GGA-PBEsol predicts that one Pd adatom on a single-layer h-BN sheet (remark: the same calculation in r2SCAN+rVV10 missed its lab check on metal adatoms) has an adatom binding energy relative to the free atom (negative = bound) of -1.358 eV.

HSE gives an Al–Cl defect pair (AlSi–ClC) in 4H-silicon carbide in #186 (4H polytype, charge -1, spin 1/2, on the hexagonal site of C and the quasi-cubic site of Si, about C1 symmetry, nucleus: Al with 3 C at 1.92 to 1.93 Å and 1 Cl at 2.25 Å, part of the defect, 3.8 Å from the atom with the most spin) (remark: the isotropic part lacks core polarization) a principal ²⁷Al hyperfine coupling of smallest magnitude of 0.08 MHz, a ²⁷Al principal hyperfine constant A_ii (middle in magnitude) of 0.09 MHz and a ²⁷Al principal hyperfine constant A_ii (largest in magnitude) of 0.55 MHz.